Computed values

NiAuZn6 (C2/m) by r2SCAN => imaginary part of the interband dielectric function at 0.5 eV 47, imaginary part of the interband dielectric function at 0.75 eV 39, imaginary part of the interband dielectric function at 1 eV 38, imaginary part of the interband dielectric function at 1.25 eV 30, imaginary part of the interband dielectric function at 1.5 eV 27, imaginary part of the interband dielectric function at 2 eV 23
monoclinic CsSmP₄O₁₂ (P2₁/c, monoclinic) by r2SCAN => mean net atomic charge of Cs from Bader analysis 0.91 e, mean net atomic charge of Sm from Bader analysis 2.40 e, mean net atomic charge of P from Bader analysis 3.87 e, mean net atomic charge of O from Bader analysis -1.57 e
monoclinic Sc₆BiSb₅ (C2/m, monoclinic) by r2SCAN+rVV10 => imaginary part of the interband dielectric function at 3 eV 15, imaginary part of the interband dielectric function at 5 eV 7.2
KB6 (Pm-3m) by r2SCAN => shortest B–B distance 1.68 Å, nearest-neighbour K–B distance 3.09 Å